First-principles data

Formula & Space group & System & Theory & Remark & Result \\
\hline
hexagonal Ru & P6$_{3}$/mmc, hexagonal & scandium on a ruthenium site at a coherent twin boundary (CTB) on (10-12) & PBEsol on r²SCAN geometries & not checked against measurements; the reference site may not be converged & segregation energy (on the tighter site in the fault plane, negative if bound) 0.067 eV; segregation energy (on the lowest site near the fault, negative if bound) -0.859 eV \\
the reaction AlH3Cl* + MoOCl3* → MoHOCl3* + AlH2Cl* on Mo(110) & - & - & RPBE//rev-vdW-DF2 & this method puts whole depositions too far uphill; a bond is so stretched that an adsorbate may be little more than its pieces & reaction energy (each species adsorbed separately) -0.23 eV \\
orthorhombic Lu$_{6}$Ni$_{2}$Sn & Immm, orthorhombic & r2SCAN-optimized geometry with lattice parameters a < b < c & LAK & - & product ρλ of resistivity and mean free path (constant mean free path, along a) 41.1 ×10⁻¹⁶ Ω m²; product ρλ of resistivity and mean free path (constant mean free path, along b) 50.0 ×10⁻¹⁶ Ω m²; product ρλ of resistivity and mean free path (constant mean free path, along c) 55.1 ×10⁻¹⁶ Ω m²; product ρλ of resistivity and mean free path (constant mean free path, from the conductivity's mean over directions) 48.0 ×10⁻¹⁶ Ω m² \\
amorphous indium gallium zinc oxide with an atomic ratio of In:Ga:Zn = 1:3:2 & - & O atom (bonded to 2 In and 1 Ga; 3.47 Å from the defect) at interstitial H (charge +1; as a hydroxyl; nearest metals Ga at 2.4 Å, Ga at 2.5 Å, Ga at 2.5 Å, Ga at 2.7 Å and In at 3.2 Å) & r2SCAN & such values missed their lab check; a learned potential made the glass & quadrupole coupling C_Q of ¹⁷O 4.13 MHz; field-gradient asymmetry η 0.39 \\
monoclinic HfO$_{2}$ & - & defect pair of a Ba dopant on a Hf site and a N dopant on an O site, charge +3, at a 3-fold site of O, C1 symmetry, local vibrational mode: the highest of 2, mainly a stretch of O-N & HSE06 at r²SCAN's lattice & its lab check passed, but had no case like this & harmonic wavenumber 1457 cm-1 \\
cubic Al & Fm-3m, cubic & cleavage fracture on a (111) plane decorated with Si_Al substitutional defects, 1 Si per 4 primitive in-plane unit cells (planar density 3.63 × 10¹⁴ cm⁻²), electrically neutral cell, fracture plane between layers initially 2.30 Å apart & PBEsol on rescaled r²SCAN geometries & not checked against measurements & change in the rigid work of separation per Si atom (from the pure crystal's) -0.05 eV; peak traction (in rigid separation, estimated at r2SCAN's peak opening) 12.1 GPa; relative change in the peak traction (from the pure crystal's, estimated at r2SCAN's peak opening) -0.1 % \\
cleavage of the Ta–O bond by HCl in water for the TaO(OH)$_{2}$-OTaO(OH)$_{2}$ cluster model of Ta$_{2}$O$_{5}$ & - & alternative to the lowest reaction path found, bond from metal to entering group formed first, 3 extra explicit waters, c(etchant) = 1 mol/L, etchant fragments already together & PBE0-D3(BJ)/SMD//B3LYP-D4 & this method missed its lab check; rough, as a constrained structure stands in for a saddle; the metal has fewer neighbors than in many solids, so may react far more easily than its film; the metal may hold too few waters; ωB97M-V's barriers on metals are below measured ones; forms with a further bridge, which can be much lower, were left out & Gibbs energy barrier at 25 °C (largest rise from the reactants or any minimum reached first) 42.1 kJ/mol \\
gaseous RhF(OH) & - & name: fluoro(hydroxo)rhodium & B2GP-PLYP-D3(BJ)//ωB97X-D3(BJ) & not checked against measurements; spin-contaminated & vertical ionization energy 10.54 eV \\
amorphous Ga-Zn-O with Ga:Zn = 5:1 & - & O atom (bonded to 3 Ga and 1 Zn; to 2 Ga and 1 Zn without the defect; 3.55 Å from the defect) at interstitial H (charge -1; as a hydroxyl; nearest metals Ga at 2.3 Å, Ga at 2.4 Å, Ga at 2.4 Å, Ga at 2.9 Å and Ga at 3.0 Å) & r2SCAN & not checked against measurements; a learned potential made the glass; metals trap two of the electrons, and in HSE06 such forms are almost never as stable as charge +1; without the cell's charged background, about 0.2 eV higher per unit of positive charge; with the core hole its sign may differ & initial-state O 1s binding-energy shift (relative to its element's mean in the defect-free film) 0.29 eV; initial-state O 1s binding-energy shift (relative to the same atom without the defect) 0.48 eV \\
non-crystalline InGaZnO$_{4}$ & - & metal atom (of those within 4 Å) whose 1s level changes most at an O vacancy (charge +2) & r2SCAN & such values missed their lab check; a learned potential made the glass; some sites include a lasting rearrangement of the glass & size of the quadrupole coupling C_Q of ⁶⁷Zn (mean over 32 sites where that is Zn) 35.8 MHz; size of the quadrupole coupling C_Q of ⁶⁷Zn (lowest of 32 sites where that is Zn) 11.1 MHz; size of the quadrupole coupling C_Q of ⁶⁷Zn (highest of 32 sites where that is Zn) 58.4 MHz; scatter (1σ) of the size of the quadrupole coupling C_Q of ⁶⁷Zn (over 32 sites where that is Zn) 14.4 MHz; size of the quadrupole coupling C_Q of ⁶⁷Zn (mean over the 12 sites where it's bonded to 3 O) 50.0 MHz; size of the quadrupole coupling C_Q of ⁶⁷Zn (mean over the 20 sites where it's bonded to 4 O) 27.3 MHz \\
CHC* + O* → C2* + OH* step on the (110) surface of W & - & - & harmonic transition-state theory on optB88-vdW//rev-vdW-DF2 & the same calculation in rev-vdW-DF2 missed its lab check on barriers & log10 of the forward rate constant in s⁻¹ (200 °C, per site at unit coverages) -5.8; log10 of the forward rate constant in s⁻¹ (300 °C, per site at unit coverages) -2.5; log10 of the forward rate constant in s⁻¹ (400 °C, per site at unit coverages) -0.1; log10 of the backward rate constant in s⁻¹ (300 °C, per site at unit coverages) 7.4 \\
strontium-doped Hf$_{0.5}$Zr$_{0.5}$O$_{2}$ in the polar Pca2_1 phase, Sr on 3.12% of cation sites with compensating V_O on 1.56% of O sites & - & (001) film, 0% epitaxial strain, one Zr$_{16}$Hf$_{15}$SrO$_{63}$ SQS supercell & LDA & not checked against measurements & lattice constant a 5.207 Å; lattice constant b 5.003 Å; lattice constant c 5.038 Å \\
amorphous Ga-Zn-O with Ga:Zn = 1:2 & - & O atom (bonded to 2 Ga and 1 Zn; to 2 Ga and 2 Zn without the defect; 3.54 Å from the defect) at interstitial H (charge -1; as H on metal; nearest metals Ga at 1.6 Å, Zn at 1.8 Å, Zn at 2.8 Å, Ga at 2.9 Å and Ga at 2.9 Å) & HSE06 on r²SCAN geometries & such values missed their lab check; a learned potential made the glass; usually not the lowest form at this charge; the sign means little, as η is near 1 & quadrupole coupling C_Q of ¹⁷O 2.63 MHz \\
gaseous TaCl3I⁻ & - & triplet, anion of: trichloroiodotantalum & PBE0-D3(BJ)//ωB97X-D3(BJ) & the singlet is spin-contaminated, so the true gap is probably about twice this & electronic energy of the singlet relative to the triplet 0.28 eV \\
[Sb(C$_{4}$H$_{4}$O$_{6}$)(OH)(H$_{2}$O)] (solvent: water) & - & seesaw, singlet, ligand bound by 1 alcohol O and 1 carboxyl O, protonated at alcohol O and carboxyl O; ligand, in any protonation state: L-tartrate & ωB97M-V/SMD//B3LYP-D4 with no outer waters & - & intrinsic atomic orbital charge on Sb 1.67 e; intrinsic atomic orbital charge on the L-tartrate ligand -1.32 e; intrinsic atomic orbital charge on the water ligand 0.12 e; intrinsic atomic orbital charge on the hydroxide ligand -0.47 e; intrinsic atomic orbital charge on the most positive H 0.429 e \\
amorphous In-Ga-Zn oxide (In:Ga:Zn = 4:2:3) & - & O atom (of a hydroxyl; neighbours In at 2.23 Å (which has 5 O), In at 2.26 Å (6 O), In at 2.31 Å (5 O); H at 0.995 Å; 1.0 Å from the defect) at interstitial H (charge +1; as a hydroxyl; nearest metals In at 2.6 Å, In at 2.6 Å, In at 2.7 Å, Ga at 2.8 Å and In at 3.0 Å), 1 eV broadening, energy scale calibrated to ZnO's measured peak & r²SCAN with half a core hole & such values missed their lab check; a learned potential made the glass & onset of the O K-edge absorption (where the cross-section reaches 0.25 Mb) 532.93 eV; centroid of the O K-edge absorption (over 528 to 548 eV) 539.87 eV; peak energy of the O K-edge absorption (1st of 3 peaks) 534.3 eV; peak energy of the O K-edge absorption (2nd of 3 peaks) 540.4 eV; peak energy of the O K-edge absorption (3rd of 3 peaks) 544.8 eV \\